Computed values

crystal	case	method	remark	adsorption energy E_ads (negative = exothermic) [eV]
BuSH adsorbed on α-cristobalite SiO2(101) with 2.4 OSiMe3 and 2.4 OH per nm²	coverage 0.61 per nm², intact	r²SCAN+rVV10	not checked against measurements; distant slab atoms move, so it may depend on the cell's size; one of several forms of this termination	-0.59
pyridine adsorbed on Si(100)-(2×1), with one OH and one H on each dimer, and every OH on the same side of the row	molecularly adsorbed at 0.85 per nm²	r²SCAN+rVV10	not checked against measurements	-0.70